Computed values

We ran PET-OMat-S (machine-learned potential) on the La-Pt-Zn compound La4Pt3Zn (space group No. 25) and found that its polycrystalline shear modulus in the Voigt-Reuss-Hill approximation is 16.47 GPa, its Hill-averaged Young's modulus is 45.80 GPa, its ν_H is 0.390, its longitudinal sound speed in the polycrystalline material is 3.083 km/s, its shear sound speed (polycrystalline) is 1.310 km/s and its elastic-constant Debye temperature T_D is 148.7 K.
When BiNb2Te3 (bismuth niobium telluride) (space group No. 164) is calculated with DFT (PBEsol), the density of electronic states g(E) within roughly 0.4 eV on either side of the Fermi level is 0.863 states/eV per atom.
When Pb2AlBiO6 (lead aluminum bismuth oxide) (space group No. 225) is calculated with hybrid DFT (HSE06), the calculated E_g (direct) is 1.821 eV.
When the Li-Cd-Ta-Pd compound LiCd3Ta2Pd18 (space group No. 107) is calculated with PET-OMAD-S (machine-learned potential), the heat of formation is -0.40 eV/atom.
When HfSn3O8 (hafnium tin oxide) (space group No. 89) is calculated with DD-PBE0+SOC, the calculated bandgap is 3.55 eV.
When the Cd-Pd-Ga-Al compound Cd4Pd2GaAl (space group No. 187) (-2.4% biaxial strain in the (0001) plane) is calculated with hybrid DFT (HSE06), the calculated bandgap is 0.00 eV.
When Sr3Al3Si2SbO14 (space group No. 150) is calculated with hybrid DFT (HSE06), the cell parameter a is 8.226 Å, the cell length c is 5.020 Å, the crystal density is 4.209 g/cm3, the average nearest-neighbour interatomic distance is 1.810 Å, the minimum distance from Sb to its nearest neighbors is 1.975 Å and the d_max from Sb to its first coordination shell is 1.975 Å.
When the Pd-Pt-Ni compound Pd3PtNi6 (space group No. 6) (Pm order with 18% unlike pairs) is calculated with HISS, the magnetic moment per atom is 0.75 μ_B/atom.
When CuSnSb2 (copper tin antimonide) (space group No. 122) (at 4.5 GPa) is calculated with DFT (r2SCAN), the calculated bandgap is 0.00 eV.
We ran DFT (PBEsol) on FrCu3S2 (francium copper sulfide) (space group No. 164) and found that its cell parameter a is 5.281 Å, its cell length c is 6.741 Å, its crystal density is 4.873 g/cm3 and its average nearest-neighbour interatomic distance is 2.388 Å.
When Sn3SeTe2 (space group No. 15) (-0.8% biaxial strain in the (001) plane) is calculated with DFT (PBEsol), the E_strained − E_unstrained is 0.843 meV/atom and the half-trace of the in-plane stress tensor (compression negative) is -0.555 GPa.
When IrSi2 (iridium silicide) (space group No. 225) (on the lattice of CoSi2) is calculated with DFT-LDA, the density of electronic states g(E) within roughly 0.2 eV on either side of the Fermi level is 0.245 states/eV per atom and the mean carrier speed at the Fermi energy is 10.64 10⁵ m/s.
When MoVS2Se2 (space group No. 187) is calculated with DFT-LDA, the density of electronic states g(E) within roughly 0.2 eV on either side of the Fermi level is 0.584 states/eV per atom, the spin polarisation in the vicinity of the Fermi level is -19.51 % and the maximum site-projected spin moment is 0.393 μB.
We ran MACE-MPA-0 (machine-learned potential) on the Ta-Ti compound Ta3Ti5 (space group No. 155) and found that its bulk elastic modulus is 129 GPa.
When BiO2 (bismuth oxide) (space group No. 15) (+2% biaxial strain in the (001) plane) is calculated with GW (G0W0 from r2SCAN), the calculated bandgap is 2.19 eV. Measurements on unstrained BiO2 (monoclinic, C2/c) find an optical gap of 2.0 eV (powder, UV-Vis diffuse reflectance).
When the Mn-Ni-Ga compound MnNi6Ga (space group No. 123) (-1.6% uniaxial strain along [001]) is calculated with SevenNet-0 (machine-learned potential), the E_strained − E_unstrained is 0.649 meV/atom and the uniaxial tensile stress (negative in compression) is -1.124 GPa.